HfO2 (Pca21), Si on Hf's site next to Ti on Hf's site, charge -3, spin 3/2, about C1 symmetry, nucleus: Ti with 7 O at 2.19 to 2.40 Å, part of the defect and with the most spin
functional: PBEsol on HSE06 geometries
remark: transition-metal guests' couplings missed their lab check; a state with opposed spins is lower; the ground state is unsure; much of the isotropic part may be the PAW potential's error; the electron may be partly the host's own; the orbital term is left out, and may be large
⁴⁷Ti isotropic hyperfine coupling constant: 19.6 MHz

MgO (Fm-3m), Al on Mg's site next to Ti on Mg's site, charge +1, spin 1, about C2v symmetry, nucleus: Ti with 6 O at 2.14 to 2.17 Å, part of the defect and with the most spin
functional: HSE06 hybrid DFT
remark: transition-metal guests' couplings missed their lab check; much of the isotropic part may be the PAW potential's error; the orbital term is left out, and may be large
⁴⁷Ti isotropic hyperfine coupling constant: 38.1 MHz

anatase (titania), point defect Cr_Ti, charge +1, spin 1/2, about Cs symmetry, nucleus: Ti with 6 O at 1.87 to 2.02 Å, 3.0 Å from the atom with the most spin, mean of 2 alike
functional: DD-PBE0 on HSE06 geometries
remark: hardly checked against measurements for such a metal
⁴⁷Ti isotropic hyperfine coupling constant: -7.02 MHz
dipolar hyperfine constant T for ⁴⁷Ti (A∥ = a_iso + 2T): -0.61 MHz

w-aluminum nitride, Si_Al-Ti_Al pair, charge 0, spin 1, about C1 symmetry, nucleus: Ti with 4 N at 2.06 to 2.18 Å, part of the defect and with the most spin
functional: HSE06 hybrid DFT
remark: transition-metal guests' couplings missed their lab check; much of the isotropic part may be the PAW potential's error; the orbital term is left out, and may be large
⁴⁷Ti isotropic hyperfine coupling constant: 31.9 MHz